Compound, System, Functional, Remark, Result
bare Ru(0001), "reaction HfCp2Me2 → Hf(C5H5)Me2* + C5H5* (HfCp2Me2 = bis(cyclopentadienyl)dimethylhafnium) at a full inhibitor layer of butanethiol (bound by BuSH → C4H9S* + ½ H2; 5.7 per nm²), 1.57 nm² cell, gas at 10 Pa", transition-state theory on rev-vdW-DF2//r²SCAN+rVV10, "not checked against measurements; a surface atom is drawn up, over an unknown barrier; from a constrained structure, not a true saddle; the final products' energy is unknown; with estimated vibrations", "log10 of the net rate per site in s⁻¹ at 150 °C, ignoring competing reactions -77.3; log10 of the net rate per site in s⁻¹ at 250 °C, ignoring competing reactions -63.2; log10 of the net rate per site in s⁻¹ at 350 °C, ignoring competing reactions -53.6"
a-HfO2 (6.7 OH/nm²), "reaction [C6H6N]* + Hf(OiPr)4 → OiPr* + [C6H6N]Hf(OiPr)3 (Hf(OiPr)4 = tetraisopropoxohafnium) at a full inhibitor layer of aniline (bound by aniline + OH* → C6H6N* + H2O; 4.2 per nm²), less one molecule per cell,, 1.19 nm² supercell, gas pressure 10 Pa", transition-state theory on r²SCAN+rVV10, "not checked against measurements; from a constrained structure, not a true saddle; one patch of a glass that a learned potential made; with estimated vibrations", log10 γ (γ = reaction probability per collision) at 250 °C -6.6
Mo(110) (clean surface), "reaction MoO2Cl2 → MoOCl2* + O* at a full inhibitor layer of butanethiol (bound by BuSH → C4H9S* + ½ H2; 5.9 per nm²), less one molecule per cell,, supercell area of 1.54 nm²", r²SCAN+rVV10, "not checked against measurements; from a constrained structure, not a true saddle; the top may be a constrained point on the way into the layer", "saddle-point energy relative to the isolated reactants -0.80 eV; increase in TS energy caused by the inhibitor, relative to the uninhibited surface, each at its best site 4.36 eV"
wurtzite CoO(0001) with 5.7 bridging OH per nm² (a model of cobalt's native oxide), "reaction C3H9Si* + H2 → C3H10Si + H* at a full inhibitor layer of (dimethylamino)trimethylsilane (bound by SiMe3(NMe2) + H* → SiC3H9* + C2H7N; 2.8 per nm²), 1.40 nm² cell, gas at 10 Pa", transition-state theory on r²SCAN+rVV10, this method missed its lab check on layers' densities and losses; with estimated vibrations, "log10 of the net rate per site in s⁻¹ at 150 °C, ignoring competing reactions -16.2; log10 of the net rate per site in s⁻¹ at 250 °C, ignoring competing reactions -12.5; log10 of the net rate per site in s⁻¹ at 350 °C, ignoring competing reactions -10.0; log10 of the net rate per site in s⁻¹ at 450 °C, ignoring competing reactions -8.2"
methylated amorphous SiO2 with 2.8 Si-CH3/nm² and 1.4 OH/nm² (model of SiOCH), "bis(1-dimethylamino-2-propoxo)copper adsorbed, supercell area of 1.45 nm²", HSE06-D3(BJ)//r²SCAN+rVV10, not checked against measurements; one patch of a glass that a learned potential made; the slab may have a lower form, "adsorption energy of the intact molecule, negative when bound -1.53 eV"
bare Cu(111), "reaction Ru(tmm)(CO)3 → Ru(tmm)(CO)2* + CO* (Ru(tmm)(CO)3 = tricarbonyl(trimethylenemethane)ruthenium) at a full inhibitor layer of 1,2,4-triazole (bound by triazole → C2H2N3* + ½ H2; 5.4 per nm²), 1.48 nm² cell", optB88-vdW//r²SCAN+rVV10, "not checked against measurements; a spectator ligand has slipped on or left its metal; the inhibitors move aside, over an unknown barrier", "saddle-point energy relative to the isolated reactants 1.58 eV; E_a from the adsorbed state 2.16 eV; increase in TS energy caused by the inhibitor, relative to the uninhibited surface, each at its best site 1.62 eV"
amorphous Al2O3 with 7.2 OH per nm², "reaction [C6H5N]H* + InCp → [C6H5N]In* + CpH (InCp = (cyclopentadienyl)indium) at a full inhibitor layer of aniline (bound by aniline + OH* → C6H6N* + H2O; 4.5 per nm²), 1.11 nm² cell, gas at 10 Pa", transition-state theory on r²SCAN+rVV10, "not checked against measurements; from a constrained structure, not a true saddle; one patch of a glass that a learned potential made; the slab has a lower form; with estimated vibrations", "log10 of the forward prefactor in s⁻¹ at 250 °C, with the adsorbed state as the initial state 12.5; log10 of the first-order rate constant for reaction of the adsorbed species, in s⁻¹, at 250 °C -22.4"
bare W(110), "bis(ethylcyclopentadienyl)ruthenium adsorbed on a full inhibitor layer of aniline (bound by aniline → C6H6N* + ½ H2; 2.7 per nm²), 1.48 nm² cell, gas at 10 Pa", transition-state theory on rev-vdW-DF2//r²SCAN+rVV10, not checked against measurements; with estimated vibrations, "lg θ_eq for molecular adsorption at 250 °C, with no reactions considered -6.8"
bare TiN(100), "reaction [C6H6N]* + SiH3(NSi2H6) → NSi2H6* + [C6H6N]SiH3 at a full inhibitor layer of aniline (bound by aniline → C6H6N* + ½ H2; 4.5 per nm²), 1.78 nm² cell", r²SCAN+rVV10, other bonds change too, Bader charge on the reacting Ti atom in the transition state 1.93 e; Bader charge on the reacting Si atom in the transition state 2.92 e
Co(0001) (clean surface), "reaction [C4H7O]* + Ru(tmm)(CO)3 → [C4H7O]Ru(tmm)(CO)2* + CO (Ru(tmm)(CO)3 = tricarbonyl(trimethylenemethane)ruthenium) at a full inhibitor layer of butanal (bound by butanal → C4H7O* + ½ H2; 6.1 per nm²), 1.47 nm² supercell, gas pressure 10 Pa", transition-state theory on r²SCAN+rVV10, "not checked against measurements; from a constrained structure, not a true saddle; with estimated vibrations", "log10 of the forward prefactor in s⁻¹ at 250 °C, with the adsorbed state as the initial state 12.5; log10 of the first-order rate constant for reaction of the adsorbed species, in s⁻¹, at 250 °C -50.1"
"bare NiSi(010), in the setting Pnma, whose b is the shortest axis", "(cyclopentadienyl)tris(dimethylamido)hafnium adsorbed, 1.13 nm² cell", r²SCAN+rVV10, not checked against measurements; the slab has a lower form, "adsorption energy of the intact molecule, negative when bound -2.32 eV"
Pt(111) (clean surface), "reaction Ru(EtCp)(dmpd) → C14H19Ru* + H* (by C-H scission; Ru(EtCp)(dmpd) = (2,4-dimethylpentadienyl)(ethylcyclopentadienyl)ruthenium), supercell area of 1.07 nm²", rev-vdW-DF2//r²SCAN+rVV10, r2SCAN+rVV10 missed its lab check on barriers; a higher saddle may lie on the way; crowded by its periodic images; its electronic state is in doubt; the adsorbed molecule has a nearly broken bond, E_a from the adsorbed state 0.86 eV
a-TiO2 (4.1 OH/nm²), "reaction [C4H9O3P]H* + Ru(EtCp)2 → [C4H9O3P]Ru(EtCp)* + EtCpH (Ru(EtCp)2 = bis(ethylcyclopentadienyl)ruthenium) at a full inhibitor layer of butylphosphonic acid (bound by BuPO3H2 + OH* → PC4H10O3* + H2O; 3.4 per nm²), 1.46 nm² supercell, gas pressure 10 Pa", transition-state theory on HSE06-D3(BJ)//r²SCAN+rVV10, not checked against measurements; one patch of a glass that a learned potential made; with estimated vibrations, "lg(k_des/s⁻¹) for gaseous product desorption, T = 250 °C 7.8"
"native oxide of tungsten, modeled as amorphous WO3 with 4.1 OH per nm²", "reaction MoO2(acac)2 → MoO2(acac)* + acac* (MoO2(acac)2 = bis(acetylacetonato)dioxomolybdenum), 1.46 nm² supercell, gas pressure 10 Pa", transition-state theory on ωB97M-V//r²SCAN+rVV10, "r2SCAN+rVV10 missed its lab check on sticking probabilities; a higher saddle may lie on the way; an approximate top, which may be no true saddle; one patch of a glass that a learned potential made; with estimated vibrations", "Arrhenius activation energy referenced to the adsorbed state at 250 °C 0.84 eV; log10 of the first-order rate constant for reaction of the adsorbed species, in s⁻¹, at 250 °C 4.2; log10 of the back-reaction rate constant in s⁻¹ at 250 °C 1.7; log10 of forward reaction events per site per second at 250 °C, disregarding the reverse reaction 1.3"
bare Mo(110) versus α-cristobalite SiO2(101) with 4.9 Cl per nm², "initial uptake of MoCl5 with no inhibitor, precursor gas at 10 Pa", transition-state theory on optB88-vdW//r²SCAN+rVV10 (no better than guessing on published processes), "r2SCAN+rVV10 missed its lab check on sticking probabilities; first steps on ideal surfaces, not a film's selectivity; this approach missed its lab check on selectivity; uptake on Mo(110) may be too high", log10 of the uptake rate on Mo(110) over that on chlorinated cristobalite (250 °C) 14.2
bare C54 TiSi2(001) surface, "bis(ethylbenzene)molybdenum adsorbed, supercell area of 1.57 nm²", RPBE//r²SCAN+rVV10, not checked against measurements; a structure isn't fully relaxed; the adsorbed molecule has a nearly broken bond; the slab has a lower form, "adsorption energy of the intact molecule, negative when bound 0.08 eV"
"Si0.5Ge0.5(100) surface with each dimer's Si bearing OH and its Ge bearing H, on alternate sides of the dimer row", "bis(ethylcyclopentadienyl)ruthenium adsorbed on a full inhibitor layer of (dimethylamino)trimethylsilane (bound by SiMe3(NMe2) + H* → SiC3H9* + C2H7N; 3.3 per nm²), less one molecule per cell,, supercell area of 1.22 nm²", optB88-vdW//r²SCAN+rVV10, not checked against measurements; one random arrangement of the alloy, "adsorption energy of the intact molecule, negative when bound -1.23 eV"
"bare cubic TaN(100), distorted", "MoO2Cl2 adsorbed on a full inhibitor layer of aniline (bound by aniline → C6H6N* + ½ H2; 3.9 per nm²), 1.54 nm² cell", r²SCAN+rVV10, "the adsorbed precursor is ionized, so this holds only at about one per cell; the ideal slab's distortion is peculiar to this cell", "shortest Mo–H distance between the molecule and an inhibitor (Mo in the molecule, H in the inhibitor) 2.99 Å; elevation of the precursor's Mo above the highest non-hydrogen atom of the undisturbed layer 0.9 Å; net Bader charge on the adsorbed molecule -0.85 e"
"β-Si3N4(0001) with 6.0 OH and 6.0 NH per nm², carrying the product of O-H* + Ru(acac)2(CO)2 → O-Ru(acac)(CO)2* + Hacac", "reaction Ru(acac)(CO)2* + H2 → RuH(CO)2* + Hacac, 1.50 nm² cell, gas at 10 Pa", transition-state theory on optB88-vdW//r²SCAN+rVV10, not checked against measurements; the precursor's own reaction is doubtful; the slab has a lower form, "Arrhenius activation energy referenced to the adsorbed state at 250 °C 0.74 eV; log10 of the first-order rate constant for reaction of the adsorbed species, in s⁻¹, at 250 °C 5.6; log10 of the back-reaction rate constant in s⁻¹ at 250 °C 4.1; E_a for desorption of the gaseous product (Arrhenius, 250 °C) 1.31 eV; lg(k_des/s⁻¹) for gaseous product desorption, T = 250 °C 5.3; log10 γ (γ = reaction probability per collision) at 250 °C -7.9"
hydroxylated wz-ZnO(0001) slab with a bridging OH surface density of 5.6 nm⁻², "reaction C6H6N* + H* → aniline at a full inhibitor layer of aniline (bound by aniline + OH* → C6H6N* + H2O; 4.9 per nm²), supercell area of 1.44 nm²", transition-state theory on HSE06-D3(BJ)//r²SCAN+rVV10, r2SCAN+rVV10 missed its lab check on layers' densities and losses; the initial surface has a lower form; the loss may only thin the layer; the polar slab has an unscreened field, "log10 of the net rate per site in s⁻¹ at 150 °C, ignoring competing reactions -9.2; log10 of the net rate per site in s⁻¹ at 250 °C, ignoring competing reactions -4.9; log10 of the net rate per site in s⁻¹ at 350 °C, ignoring competing reactions -2.0; log10 of the net rate per site in s⁻¹ at 450 °C, ignoring competing reactions 0.0"
amorphous MoO3 with 4.1 OH/nm² (model of the native oxide on Mo), "reaction [C2H5O]* + Ru(EtCp)2 → EtCp* + [C2H5O]Ru(EtCp) (Ru(EtCp)2 = bis(ethylcyclopentadienyl)ruthenium) at a full inhibitor layer of ethanol (bound by EtOH + OH* → C2H5O* + H2O; 3.4 per nm²), 1.46 nm² supercell, gas pressure 10 Pa", transition-state theory on HSE06-D3(BJ)//r²SCAN+rVV10, "not checked against measurements; from a constrained structure, not a true saddle; its electronic state is in doubt; one patch of a glass that a learned potential made; the products lie above the transition state; with estimated vibrations", "log10 of the net rate per site in s⁻¹ at 250 °C, ignoring competing reactions -19.6"
"amorphous Ta2O5 with 4.7 OH/nm², functionalized by O-H* + MoOCl4 → O-MoOCl3* + HCl", "reaction MoOCl3* + H2 → MoHOCl2* + HCl, supercell area of 1.27 nm²", HSE06-D3(BJ)//r²SCAN+rVV10, not checked against measurements; a lower path may exist; one patch of a glass that a learned potential made; the precursor's own reaction is doubtful; the slab has a lower form, E_a from the adsorbed state 1.06 eV; saddle-point energy relative to the isolated reactants 0.95 eV
m-ZrO2(-111) hydroxylated with 4.5 bridging OH nm⁻², "reaction [C2H5O]* + Ru(tmm)(CO)3 → [C2H5O]Ru(tmm)(CO)2* + CO (Ru(tmm)(CO)3 = tricarbonyl(trimethylenemethane)ruthenium) at a full inhibitor layer of ethanol (bound by EtOH + OH* → C2H5O* + H2O; 4.5 per nm²), 1.33 nm² supercell, gas pressure 10 Pa", transition-state theory on optB88-vdW//r²SCAN+rVV10, not checked against measurements; an unconfirmed saddle; with estimated vibrations, "Arrhenius activation energy referenced to the adsorbed state at 250 °C 2.27 eV; log10 of the first-order rate constant for reaction of the adsorbed species, in s⁻¹, at 250 °C -8.8; log10 of the back-reaction rate constant in s⁻¹ at 250 °C 10.5; log10 γ (γ = reaction probability per collision) at 250 °C -20.6"